{"compound": "CH₃N(CH₃)CH₂CN(CH₂)CH₃ on the Al/Co-terminated (110) surface of CoAl", "method": "r2SCAN+rVV10//rev-vdW-DF2", "remark": "the same calculation in rev-vdW-DF2 missed its lab check; the slab's lower magnetic state isn't used", "formation energy (against CH4(g), NH3(g) and H2(g)) [eV]": 5.80}
{"compound": "diamond cubic Si", "space_group": "Fd-3m", "system": "Mg on Si's site, net spin 1 μB at charge -1 and 0 μB at charge -2", "method": "HISS", "remark": "from an extrapolated curve; such barriers missed their lab check, and real ones can be far lower", "classical capture barrier from the configuration-coordinate curves (hole capture at charge -2) [eV]": 1.31}